amorphous InGaZnO4 of low density (5.53 g/cm³), In atom (bonded to 5 O; 3.12 Å from the defect) at interstitial H (charge +1; as a hydroxyl; nearest metals In at 2.6 Å, In at 2.6 Å, Ga at 2.8 Å, Zn at 3.1 Å and In at 3.1 Å) by LAK on r2SCAN geometries (remark: such values missed their lab check, which had only other elements; a learned potential made the glass; includes a lasting rearrangement of the glass) -> ¹¹⁵In quadrupolar coupling constant C_Q -162 MHz